At the PBEsol0 level, a neutral selenium vacancy (VSe) in tetragonal MnSe [I-4m2] (32-site supercell) shows a theoretical widest gap in the density of states around E<sub>F</sub> of 3.142 eV, a theoretical electronic gap between occupied and empty levels of 3.142 eV, a net spin magnetization integrated over the cell of 0.000 μB and a highest spin moment of any atom of 4.498 μB. Experiment gives undoped MnSe (NaCl type, Fm-3m) a band gap of 2.5 eV.